Calculated properties

InGaZnO4 with an amorphous structure, Ga atom (bonded to 4 O; 3.16 Å from the defect) at an O vacancy (charge +2; the missing O was bonded to 2 In and 2 Zn; nearest metals Zn at 2.1 Å, In at 2.3 Å, In at 2.4 Å, Zn at 2.6 Å and Ga at 3.2 Å); HSE06 on r²SCAN geometries (remark: such values missed their lab check; a learned potential made the glass); gallium-71 quadrupolar coupling C_Q: 27.9 MHz